{"formula": "Mo", "sg": "Im-3m", "case": "Bi on Mo's site at the 1/2⟨111⟩ 71° mixed dislocation, Burgers vector 1/2⟨111⟩, line along ⟨111⟩, glide plane (110), one defect per 8.1 Å of line", "xc": "DFT (PBEsol)", "distance between Bi and its closest neighboring atom in the bulk [angstrom]": 2.79, "Löwdin atomic charge on Bi (bulk) [e]": -0.02}
{"formula": "siloxane-terminated α-quartz SiO2(0001), bare", "case": "etch step (*O)3SiF + HF(g) + H2O(g) → (*O)2SiF2 + *OH + H2O(g) (HF breaking the Si-O back bond, with H2O as the proton's relay; once the site has reacted with 1 HF), 1.44 nm² cell", "xc": "r2SCAN+rVV10", "remark": "not checked against measurements", "combined adsorption energy E_ads of both molecules in the pre-reaction complex (negative if favourable) [eV]": -0.92, "reaction energy from separated reactants to separated products [eV]": 0.12, "energy of the separated products relative to the separated reactants for the best site found [eV]": -0.41, "relative energy of the adsorbed product state (separated reactants = 0) [eV]": -0.42}
{"formula": "GaP", "case": "Au_{Ga} defect, charge -1, spin 1/2, about Cs symmetry, nucleus: P with 4 Ga at 2.36 to 2.38 Å, 3.85 Å from the atom with the most spin, mean of 2 alike", "xc": "DD-PBE0 on HSE06 geometries", "remark": "the isotropic part lacks core polarization", "isotropic ³¹P hyperfine coupling constant [MHz]": 34.4, "³¹P dipolar HFC A_dip (A∥ = A_iso + 2A_dip) [MHz]": 13.2}
{"formula": "HfO2", "sg": "Pca21", "case": "F on O's site next to N on O's site, charge -1, spin 1/2, on the O site with 3 Hf at a mean 2.10 Å and the O site with 4 Hf at a mean 2.18 Å, about C1 symmetry, nucleus: O with 4 Hf at 2.11 to 2.21 Å, 2.14 Å from the atom with the most spin", "xc": "DD-PBE0 on HSE06 geometries", "remark": "this charge is never the stable one; the electron may be partly the host's own", "¹⁷O isotropic hyperfine coupling constant [MHz]": -9.41, "uniaxial hyperfine constant b of the oxygen-17 nucleus (A∥ = a + 2b) [MHz]": -7.32, "¹⁷O C_Q [MHz]": 0.88, "local spin population from Voronoi analysis [electrons]": 0.096}
{"formula": "Si–Si oxidation by ClO⁻(aq) in silicon modeled as the Si(SiH3)2F-SiH3 cluster", "case": "3 further explicit waters, etchant at 1 mol/L, an alternative to the lowest path found, multistep oxidation", "xc": "ωB97M-V/SMD//B3LYP-D4", "remark": "this method missed its lab check; rough, as a constrained structure stands in for a saddle; only the oxidant's O transfer was searched, and its Cl transfer may be much faster", "free energy of activation ΔG_act (25 °C, max. rise from reactants or any prior minimum) [kJ/mol]": 44.6}
{"formula": "fluorinated bixbyite Y2O3(111) slab with 3.1 bridge-site F atoms per nm² of surface", "case": "S atom (in C2H5S; bonded to C, and to 3 Y of the surface) of reacted EtSH (split into C2H5S (on Y) and H (on O)), coverage 0.52 per nm²", "xc": "r2SCAN on r2SCAN+rVV10 geometries", "remark": "other products may be lower", "initial-state Bader charge of S (no core hole) [e]": -0.80, "Bader charge on S in the core-hole state, including the charge of the hole [e]": -0.43, "screening electrons gained by the adsorbate with the core hole (Bader count, which overstates charge transfer)": 0.23}
{"formula": "amorphous indium-gallium oxide (3:1 In:Ga)", "case": "O atom (of those within 4 Å) whose 1s level changes most at an O vacancy holding one H (charge -1; with two electrons trapped on metals)", "xc": "HSE06 ΔSCF on r2SCAN geometries", "remark": "not checked against measurements; a learned potential made the glass; most sites may ionize in a larger cell; some sites aren't minima in HSE06; some sites include a lasting rearrangement of the glass; most sites are probably less stable than at charge +1", "1σ spread of the O 1s core-level binding-energy shift over 18 sites [eV]": 0.43}
{"formula": "gaseous WCl5(py)", "case": "name: pentachloro(pyridine)tungsten", "xc": "ωB97M-V//ωB97X-D3(BJ)", "remark": "not checked against measurements", "vertical electron affinity [eV]": 3.01, "EA_ad [eV]": 3.33, "negative-ion vertical detachment energy [eV]": 3.52}